HfTiVSe₆ (space group Cm), sheet, thickness 1 layer by HISS => theoretical energy band gap 0.0 eV
Ni₅Si (space group P6̄2m), (101̄0) facet, 3.7 Å thin film by r²SCAN => theoretical energy band gap 0.0 eV